DFT results

Q: What does rev-vdW-DF2 give for Si/β-Mo2N(001) (single adatom, clean surface)?
A: The shortest interatomic distance to N at the top of the lowest hopping barrier is 2.30 Å, the Δz from the clean surface's topmost atom, at the saddle point of the hop with the lowest activation energy is 1.59 Å, the Bader charge in the transition state (TS) of the easiest hop is 0.06 e and the absolute Hirshfeld spin moment of the adatom at the saddle point of the easiest hop is 0.00 μB.

Q: What does rev-vdW-DF2 give for a lone Ti adatom on the bare (001) facet of tetragonal W2N (isotypic with β-Mo2N) (remark: the adatom is metastable, as it's lower once it enters or rearranges the surface; the surface is metastable, as it has a lower form)?
A: The nearest-neighbor N distance at the lowest-energy site is 1.92 Å, the vertical adatom height in the most favourable adsorption site, referenced to the clean surface's outermost atom is 1.52 Å, the Bader charge at the most stable site is 0.85 e and the abs(μ_spin) on the adatom (Hirshfeld, lowest site) is 0.00 μB.

Q: What does r2SCAN+rVV10 give for a single Ga adatom on bare GaN(10-10)?
A: The shortest interatomic distance to N at the top of the lowest hopping barrier is 2.35 Å, the Δz from the clean surface's topmost atom, at the saddle point of the hop with the lowest activation energy is 1.81 Å, the Bader charge in the transition state (TS) of the easiest hop is 0.44 e and the absolute Hirshfeld spin moment of the adatom at the saddle point of the easiest hop is 0.25 μB.

Q: What does r2SCAN+rVV10 give for one adsorbed Ru atom on the bare (10-10) surface of AlN (remark: functionals disagree on its spin)?
A: The nearest-neighbor N distance at the lowest-energy site is 2.19 Å, the vertical adatom height in the most favourable adsorption site, referenced to the clean surface's outermost atom is 1.54 Å, the Bader charge at the most stable site is -0.20 e and the abs(μ_spin) on the adatom (Hirshfeld, lowest site) is 2.08 μB.